rhombohedral BaTiO3 [R3m], interstitial Zn; r2SCAN; Bader charge of the Zn atom (defect charge +2): 1.23 e